crystal, symmetry, expt., method, result
CeV2O7, Cmc21, -, r2SCAN+U, ρ 4.89 g/cm3; energy relative to the most stable decomposition products 86 meV/atom
KNiAsO4, R-3, -, r2SCAN+U, ρ 3.81 g/cm3; energy relative to the most stable decomposition products -35 meV/atom
HfSeS, "P3m1, trigonal", -, r2SCAN+D4, ρ 6.61 g/cm3; energy relative to the most stable decomposition products 2 meV/atom
CaLu₂Te₄, "P2/c, monoclinic", CaLu2Te4 (rhombohedral): density = 6.42 g/cm³, r2SCAN+rVV10, ρ 6.60 g/cm3; cohesive energy (E_coh) 4.67 eV atom⁻¹
Ta₅Zn₁₈, "I4mm, tetragonal", -, r2SCAN, ρ 10.05 g/cm3; energy relative to the most stable decomposition products 53 meV/atom; cohesive energy (E_coh) 2.93 eV atom⁻¹; N(EF) 0.32 per eV per atom
BaFeON, "I2₁2₁2₁, orthorhombic", -, r2SCAN+rVV10, ρ 5.87 g/cm3; energy relative to the most stable decomposition products 133 meV/atom; cohesive energy (E_coh) 5.07 eV atom⁻¹
Ti₃HgN, "Pm-3m, cubic", -, r2SCAN, ρ 8.26 g/cm3; energy relative to the most stable decomposition products -49 meV/atom; cohesive energy (E_coh) 4.83 eV atom⁻¹; N(EF) 0.59 per eV per atom
CsIrO4, Pnma, -, r2SCAN, ρ 5.35 g/cm3; energy relative to the most stable decomposition products 14 meV/atom; cohesive energy (E_coh) 4.20 eV atom⁻¹
AgRuF₇, "Imma, orthorhombic", -, r2SCAN+rVV10, ρ 4.12 g/cm3; energy relative to the most stable decomposition products 19 meV/atom; cohesive energy (E_coh) 3.54 eV atom⁻¹
FeCrO₃, "Pnma, orthorhombic", FeCrO3 (R-3c): density = 5 g/cm³, r2SCAN, ρ 4.86 g/cm3; energy relative to the most stable decomposition products 24 meV/atom; cohesive energy (E_coh) 5.37 eV atom⁻¹
Zr₃Al₃C₅, "P-6m2, hexagonal", Zr3Al3C5 (P63/mmc): density = 5.02 g/cm³ (ceramic), r2SCAN, ρ 5.13 g/cm3; energy relative to the most stable decomposition products 25 meV/atom; cohesive energy (E_coh) 6.66 eV atom⁻¹; N(EF) 0.14 per eV per atom
Lu₂CI₂, "R-3m, rhombohedral", -, r2SCAN+rVV10, ρ 8.11 g/cm3; energy relative to the most stable decomposition products -56 meV/atom; cohesive energy (E_coh) 5.13 eV atom⁻¹